Calculations on ReTe2 (P-1) with r²SCAN+rVV10 yield a mean Bader basin volume (Re) of 16.7 Å³ and a mean Bader basin volume (Te) of 30.6 Å³. With r2SCAN meta-GGA, we obtain for SnZn2Sc3 (Cmmm, orthorhombic) a mean Bader basin volume (Sc) of 12.7 Å³, a mean Bader basin volume (Zn) of 24.4 Å³ and a mean Bader basin volume (Sn) of 32.2 Å³. With r2SCAN meta-GGA, we obtain for Ga2CuCa2 (C2/m, monoclinic) a mean Bader basin volume (Ca) of 15.1 Å³, a mean Bader basin volume (Cu) of 21.3 Å³ and a mean Bader basin volume (Ga) of 29.3 Å³. Calculations on OsLiF6 (R-3, rhombohedral) with r2SCAN meta-GGA yield a mean Bader basin volume (Li) of 3.0 Å³, a mean Bader basin volume (Os) of 10.4 Å³ and a mean Bader basin volume (F) of 14.4 Å³. Calculations on K2SeBr6 (P4/mnc, tetragonal) with r²SCAN+rVV10 yield a mean Bader basin volume (K) of 22.4 Å³, a mean Bader basin volume (Se) of 15.6 Å³ and a mean Bader basin volume (Br) of 35.9 Å³. With r2SCAN meta-GGA, we obtain for Al6Sc2Y (P6/mmm, hexagonal) a mean Bader basin volume (Y) of 16.0 Å³, a mean Bader basin volume (Sc) of 12.6 Å³ and a mean Bader basin volume (Al) of 21.8 Å³. With r2SCAN meta-GGA, we obtain for Zn17Sm2 (P63/mmc, hexagonal) a mean Bader basin volume (Sm) of 19.3 Å³ and a mean Bader basin volume (Zn) of 15.2 Å³. Calculations on RhPdAl2 (P4/mmm) with r2SCAN meta-GGA yield a mean Bader basin volume (Rh) of 22.5 Å³, a mean Bader basin volume (Pd) of 20.9 Å³ and a mean Bader basin volume (Al) of 5.8 Å³. Calculations on C10H4CuN5O2 (P-1, triclinic) with r²SCAN+rVV10 yield a mean Bader basin volume (Cu) of 12.6 Å³, a mean Bader basin volume (C) of 8.8 Å³, a mean Bader basin volume (O) of 17.7 Å³, a mean Bader basin volume (N) of 18.0 Å³ and a mean Bader basin volume (H) of 4.8 Å³. With r²SCAN+rVV10, we obtain for ordered Sc2Te2.5S0.5 (C2/m, monoclinic) a mean Bader basin volume (Sc) of 11.6 Å³, a mean Bader basin volume (Te) of 40.2 Å³ and a mean Bader basin volume (S) of 28.7 Å³. With r²SCAN+rVV10, we obtain for CdAgK2Br5 (Cmc21, orthorhombic) a mean Bader basin volume (K) of 21.1 Å³, a mean Bader basin volume (Ag) of 21.9 Å³, a mean Bader basin volume (Cd) of 18.4 Å³ and a mean Bader basin volume (Br) of 36.7 Å³. With r2SCAN meta-GGA, we obtain for Ga2Zn2Au7 (Imm2, orthorhombic) a mean Bader basin volume (Au) of 19.7 Å³, a mean Bader basin volume (Zn) of 11.3 Å³ and a mean Bader basin volume (Ga) of 12.2 Å³. With r2SCAN meta-GGA, we obtain for AlZn4Pd3Sr2 (P-4m2, tetragonal) a mean Bader basin volume (Sr) of 18.6 Å³, a mean Bader basin volume (Pd) of 24.5 Å³, a mean Bader basin volume (Zn) of 17.9 Å³ and a mean Bader basin volume (Al) of 15.8 Å³. Calculations on PtErAs (P63/mmc, hexagonal) with r2SCAN meta-GGA yield a mean Bader basin volume (Er) of 15.0 Å³, a mean Bader basin volume (Pt) of 23.2 Å³ and a mean Bader basin volume (As) of 20.6 Å³. With r2SCAN meta-GGA, we obtain for SnGa2Au8 (C2/m, monoclinic) a mean Bader basin volume (Au) of 20.9 Å³, a mean Bader basin volume (Ga) of 13.3 Å³ and a mean Bader basin volume (Sn) of 18.8 Å³. With r²SCAN+rVV10, we obtain for SnH2F4 (Cc) a mean Bader basin volume (Sn) of 23.2 Å³, a mean Bader basin volume (H) of 0.9 Å³ and a mean Bader basin volume (F) of 16.5 Å³. Calculations on Al2AgLa (R-3m, rhombohedral) with r2SCAN meta-GGA yield a mean Bader basin volume (La) of 23.4 Å³, a mean Bader basin volume (Ag) of 24.4 Å³ and a mean Bader basin volume (Al) of 18.6 Å³. With r2SCAN meta-GGA, we obtain for InRhLa2 (Pnma, orthorhombic) a mean Bader basin volume (La) of 25.8 Å³, a mean Bader basin volume (Rh) of 28.4 Å³ and a mean Bader basin volume (In) of 33.9 Å³. Calculations on Au5NiMg6 (Cmmm, orthorhombic) with r2SCAN meta-GGA yield a mean Bader basin volume (Mg) of 5.6 Å³, a mean Bader basin volume (Ni) of 21.8 Å³ and a mean Bader basin volume (Au) of 29.4 Å³. Calculations on Al7Ag2La2Ca (R-3m, rhombohedral) with r2SCAN meta-GGA yield a mean Bader basin volume (Ca) of 14.9 Å³, a mean Bader basin volume (La) of 23.4 Å³, a mean Bader basin volume (Ag) of 26.3 Å³ and a mean Bader basin volume (Al) of 19.5 Å³. Calculations on AlMoHf (Amm2, orthorhombic) with r2SCAN meta-GGA yield a mean Bader basin volume (Hf) of 15.9 Å³, a mean Bader basin volume (Mo) of 23.0 Å³ and a mean Bader basin volume (Al) of 13.7 Å³. Calculations on Au3Y2Ca2 (R-3m, rhombohedral) with r2SCAN meta-GGA yield a mean Bader basin volume (Ca) of 14.5 Å³, a mean Bader basin volume (Y) of 18.8 Å³ and a mean Bader basin volume (Au) of 38.9 Å³. Calculations on Zn2PdNb (P4/mmm, tetragonal) with r2SCAN meta-GGA yield a mean Bader basin volume (Nb) of 16.4 Å³, a mean Bader basin volume (Pd) of 16.8 Å³ and a mean Bader basin volume (Zn) of 13.2 Å³. With r²SCAN+rVV10, we obtain for CeBi3S6 (P21/m) a mean Bader basin volume (Ce) of 19.9 Å³, a mean Bader basin volume (Bi) of 22.6 Å³ and a mean Bader basin volume (S) of 28.3 Å³.